Computed values

Within DFT (PBE), HfPd3 (space group Pm-3m) is found to have a net magnetic moment of 0.00 μB per atom. ThPd2Al3 (space group P6/mmm) was studied in r2SCAN meta-GGA, where its net magnetic moment equals 0.00 μB per atom. K3LuI6 (space group R3) was studied in r2SCAN+rVV10, where its net magnetic moment equals 0.00 μB per atom. Rh2In2Pb (space group P-3m1) was studied in r2SCAN meta-GGA, where its net magnetic moment equals 0.00 μB per atom. BiICl2 (space group P2_1/m) was studied in vdW-DF3-opt2, where its net magnetic moment equals 0.00 μB per atom. Within r2SCAN+rVV10, Cs2TiS3 (space group Cmcm) is found to have a net magnetic moment of 0.00 μB per atom. Within r2SCAN meta-GGA, CoBe3Al2 (space group P6_3/mmc) is found to have a net magnetic moment of 0.00 μB per atom. MgRh3H4 (space group Pm-3m) was studied in r2SCAN+rVV10, where its net magnetic moment equals 0.00 μB per atom.